| Compound | Space group | System | Functional | Remark | Result | measured |
|---|---|---|---|---|---|---|
| Al2ZnO4 spinel | Fd-3m, no. 227 | - | LDA | - | formation energy -3.0 eV/atom | formation enthalpy = -2071 kJ/mol (298 K) |
| La4 Pb1 Sn2 | I-42d, no. 122 | - | SCAN | doubtful: it includes the strain energy of another functional's geometry | ΔH_mix relative to La4Pb3 (I-43d) and La4Sn3 (I-43d) 0.012 meV atom⁻¹ | - |
| CsCl-type NiAl | - | (110) surface, 6.1 Å thick layer | PBEsol | - | mean NN distance 2.435 Å; z_max − z_min of the slab's atomic positions 4.215 Å; shortest nearest-neighbor distance 2.385 Å | - |
| Al1 Mg1 O8 Sc3 Zn1 | R3m, no. 160 | - | PBEsol | - | hole effective mass (harmonic mean over directions) 1.035 m_e; ΔH_mix relative to MgZnAl4O8 (F-43m) and MgZnSc4O8 (F-43m) 36.83 meV atom⁻¹ | - |